Formula, Symmetry, Case, Functional, Plasma frequency of the Drude term [eV]
rhombohedral Al₃ZnPd₄, "R3̄m, #166", "wavelength: 633, thickness: 10", "PBEsol, from the optical spectrum", 7.76